Simulation summary

formula & symmetry & case & theory & remark & result & experiment \\
\hline
orthorhombic ordered Ga$_{0.5}$Al$_{0.5}$N & Pmc2$_1$, no. 26 & - & DFT-LDA & - & ρ$_{calc}$ 4.846 g cm⁻³; average nearest-neighbor distance 1.897 Å; cell parameter a 3.124 Å; lattice parameter b 10.82 Å; c-axis length 5.056 Å & - \\
O3-VNaO$_2$ & - & - & DFT (PBEsol) & not the ground state & ρ$_{calc}$ 4.309 g cm⁻³; average nearest-neighbor distance 2.107 Å; cell parameter a 2.956 Å; c-axis length 16.18 Å; mean distance d$_{avg}$ of the 3 nearest atoms from the O site 2.029 Å & a = 3.01, c = 16.07 Å (α-NaFeO2 type, approximate, recalculated lattice parameters) \\
YAH (yttrium orthoaluminate) & - & at 4 GPa & r2SCAN meta-GGA & - & ρ$_{calc}$ 4.726 g cm⁻³; average nearest-neighbor distance 1.917 Å; smallest separation between any aluminum atom and another atom 1.791 Å & YAlO3 (orthorhombic, Pnma): density = 5.35 g/cm³ (single crystal, undoped) \\
Ti2ScBiO6 & R3 & - & DFT (PBEsol) & - & ρ$_{calc}$ 6.485 g cm⁻³; average nearest-neighbor distance 2.039 Å; cell parameter a 5.515 Å; c-axis length 13.00 Å; mean distance d$_{avg}$ of the 6 nearest atoms from the Ti site 2.023 Å & - \\
orthorhombic PbAlY & Cmcm, no. 63 & - & DFT (PBEsol) & - & ρ$_{calc}$ 7.433 g cm⁻³; average nearest-neighbor distance 3.014 Å; cell parameter a 4.217 Å; lattice parameter b 11.24 Å; c-axis length 6.093 Å; mean distance d$_{avg}$ of the 9 nearest atoms from the Pb site 3.074 Å & - \\
tetragonal Al$_4$Pt & I4/m, no. 87 & - & DFT (PBEsol) & - & ρ$_{calc}$ 6.655 g cm⁻³; average nearest-neighbor distance 2.724 Å; cell parameter a 6.187 Å; c-axis length 3.950 Å; mean distance d$_{avg}$ of the 12 nearest atoms from the Pt site 2.772 Å & - \\
orthorhombic WVO$_5$ & Pmm2, no. 25 & - & DFT (PBE) & - & ρ$_{calc}$ 5.779 g cm⁻³; average nearest-neighbor distance 1.830 Å; cell parameter a 3.842 Å; lattice parameter b 12.29 Å; c-axis length 3.831 Å; mean distance d$_{avg}$ of the 2 nearest atoms from the V site 1.700 Å & - \\
orthorhombic niobia (Nb$_2$O$_5$) & Cmmm, no. 65 & - & DFT (PBEsol) & - & ρ$_{calc}$ 4.628 g cm⁻³; average nearest-neighbor distance 1.924 Å; cell parameter a 3.817 Å; lattice parameter b 13.00 Å; c-axis length 3.845 Å; mean distance d$_{avg}$ of the 6 nearest atoms from the Nb site 1.983 Å & Nb2O5 (phase not stated): density = 4.6 g/cm³ (given as specific gravity) \\
HfNbTi2Si4 & Pmmm & - & DFT (PBEsol) & - & ρ$_{calc}$ 6.521 g cm⁻³; average nearest-neighbor distance 2.595 Å; cell parameter a 3.630 Å; lattice parameter b 4.444 Å; c-axis length 7.570 Å; mean distance d$_{avg}$ of the 12 nearest atoms from the Nb site 2.838 Å & - \\
tetragonal PbSnS$_2$ & P4mm, no. 99 & - & rev-vdW-DF2 & - & ρ$_{calc}$ 6.364 g cm⁻³; average nearest-neighbor distance 2.778 Å; cell parameter a 5.002 Å; c-axis length 4.068 Å; mean distance d$_{avg}$ of the 4 nearest atoms from the Pb site 2.858 Å & PbSnS2 (teallite, Pnma): density = 6.4 g/cm³ \\
LaScGaN3 & I4mm & - & DFT (PBEsol) & - & ρ$_{calc}$ 6.122 g cm⁻³; average nearest-neighbor distance 2.114 Å; cell parameter a 3.248 Å; c-axis length 15.20 Å; mean distance d$_{avg}$ of the 6 nearest atoms from the La site 2.490 Å & - \\
orthorhombic Sn$_3$CuO$_4$ & Pmm2, no. 25 & - & r²SCAN+D3(BJ) & - & ρ$_{calc}$ 5.948 g cm⁻³; average nearest-neighbor distance 2.050 Å; cell parameter a 3.892 Å; lattice parameter b 7.338 Å; c-axis length 4.728 Å; mean distance d$_{avg}$ of the 4 nearest atoms from the Cu site 1.936 Å & - \\
tetragonal ordered BaZr$_{0.5}$Hf$_{0.5}$O$_3$ & P4/mmm, no. 123 & - & DFT (PBE) & - & ρ$_{calc}$ 7.122 g cm⁻³; average nearest-neighbor distance 2.274 Å; cell parameter a 5.955 Å; c-axis length 4.210 Å; mean distance d$_{avg}$ of the 5 nearest atoms from the Hf site 2.097 Å & - \\
rhombohedral Pt$_3$Pd & R$\bar{3}$m, no. 166 & - & DFT (PBEsol) & - & ρ$_{calc}$ 19.31 g cm⁻³; average nearest-neighbor distance 2.749 Å; cell parameter a 2.758 Å; c-axis length 27.09 Å; mean distance d$_{avg}$ of the 12 nearest atoms from the Pt site 2.763 Å & - \\
trigonal Al$_2$YScO$_6$ & P$\bar{3}$m1, no. 164 & - & DFT (PBEsol) & - & ρ$_{calc}$ 4.286 g cm⁻³; average nearest-neighbor distance 1.921 Å; cell parameter a 3.330 Å; c-axis length 11.45 Å; mean distance d$_{avg}$ of the 6 nearest atoms from the Sc site 2.145 Å & - \\
tetragonal SbAlP$_2$ & P$\bar{4}$m2, no. 115 & - & DFT (PBEsol) & - & ρ$_{calc}$ 3.579 g cm⁻³; average nearest-neighbor distance 2.448 Å; cell parameter a 3.965 Å; c-axis length 6.220 Å; mean distance d$_{avg}$ of the 4 nearest atoms from the Sb site 2.688 Å & - \\